First-principles data

| Formula | Symmetry | System | Method | Remark | Isotropic part of the ²⁹Si hyperfine tensor [MHz] | Axial component b of the ²⁹Si hyperfine tensor (A∥ = a + 2b) [MHz] |
|---|---|---|---|---|---|---|
| 4H-SiC | P63mc | F on C's site next to Ga on Si's site, 4H polytype, charge +1, spin 1/2, on the hexagonal site of Si and the quasi-cubic site of C, about C1 symmetry, nucleus: Si with 4 C at 1.84 to 1.90 Å, 3.14 Å from the atom with the most spin | HSE06 | this charge is never the stable one; the isotropic part lacks core polarization | -80.5 | -1.24 |